{"formula": "MgSc2Rh", "sg": "#123", "case": "cell parameters taken from MgSc2Co", "xc": "HSEsol", "remark": "doubtful", "average vF [10⁵ m/s]": 5.926}
{"formula": "Nb2C", "sg": "#164", "xc": "AM05", "remark": "doubtful", "average vF [10⁵ m/s]": 2.776}
{"formula": "Ti3Sn", "sg": "Pm-3m", "case": "+1.12% shear strain between [110] and [001]", "xc": "OFR2", "remark": "doubtful", "average vF [10⁵ m/s]": 1.847}
{"formula": "hcp Co", "sg": "P63/mmc", "xc": "TM", "remark": "doubtful", "average vF [10⁵ m/s]": 3.457}
{"formula": "YbPd2Pt", "sg": "#123", "case": "+1.6% biaxial strain parallel to (001)", "xc": "r²SCAN+D3(BJ)-ATM", "average vF [10⁵ m/s]": 0.703, "strain energy Es [meV/atom]": 4.603, "mean in-plane stress (negative in compression) [GPa]": 2.739}
{"formula": "AuSbTe2", "sg": "Cmmm", "xc": "AM05", "remark": "doubtful", "average vF [10⁵ m/s]": 8.910}
{"formula": "PdAg", "sg": "#59", "xc": "rev-vdW-DF2", "average vF [10⁵ m/s]": 3.980, "isotropic shear modulus μ (Hill approximation) [GPa]": 47.20, "VRH Young's modulus [GPa]": 126.9, "Poisson's ratio νH in the Hill approximation": 0.344, "polycrystalline longitudinal sound velocity [km/s]": 4.263, "polycrystalline shear wave velocity [km/s]": 2.078}
{"formula": "CaIn2Sb", "sg": "P4/mmm", "xc": "r²SCAN", "remark": "doubtful", "average vF [10⁵ m/s]": 8.039}
{"formula": "InNbPt2", "sg": "#123", "xc": "SCAN+rVV10", "remark": "doubtful", "average vF [10⁵ m/s]": 4.465}
{"formula": "PbSiC2", "sg": "#25", "case": "at 1 GPa", "xc": "r²SCAN+rVV10", "remark": "doubtful", "average vF [10⁵ m/s]": 7.299}
{"formula": "FeCoPtNi", "sg": "#47", "case": "biaxially strained by +1% in the (001) plane, cell otherwise fixed", "xc": "r²SCAN", "remark": "doubtful", "average vF [10⁵ m/s]": 4.614}
{"formula": "CdZr2Mo", "sg": "#123", "xc": "WC", "remark": "doubtful", "average vF [10⁵ m/s]": 3.520}